Simulation summary

Formula, Case, Theory, Remark, ¹⁷O C_Q [MHz]
low-density a-InGaZnO4 (ρ = 5.53 g/cm³), "O atom (bonded to 1 In, 1 Ga and 1 Zn at 1.81 to 2.10 Å) (the lower in coupling of 2 such), defect-free, quenched sample 1", LAK on r2SCAN geometries, such values missed their lab check; a learned potential made the glass, 4.05